formula & symmetry & case & method & result \\
\hline
YNi3Al2 & Cmmm & on the lattice of YNi3Ga2 & r²SCAN-L & electronic density of states near the Fermi level (within about 0.2 eV) 0.749 states/eV per atom \\
LuCu4Au & F-43m & - & MACE-MPA-0 (machine-learned potential) & formation energy -0.3 eV per atom \\
Ba2AlSi3 & Imm2 & on the lattice of Ca2AlSi3 & PBEsol+SOC & electronic density of states near the Fermi level (within about 0.2 eV) 0.466 states/eV per atom \\
β-silver cadmium iodide & I-42m & +1.2% biaxial strain in the (100) plane & OFR2 & strain energy Es 0.315 meV per atom; average in-plane stress (tensile positive) 0.174 GPa \\
SnGe6C & Cm & - & r2SCAN meta-GGA & D_calc 5.611 g/cm3; mean NN distance 2.262 Å; lattice parameter along the a axis 12.79 Å; length of lattice vector b 3.884 Å; length of lattice vector c 6.848 Å; β (conventional cell) 99.60 deg \\
LuSc3S4F4 & I4mm & +1.5% biaxial strain in the (110) plane & HSE06 hybrid DFT & calculated energy gap 1.6 eV \\
LuScGa4S8 & C2/m & - & HISS & calculated energy gap 0.0 eV \\
NbAu4 & I4/m & - & PET-OMat-S (machine-learned potential) & lowest optical phonon frequency at Γ (imaginary shown as negative) 69.23 1/cm \\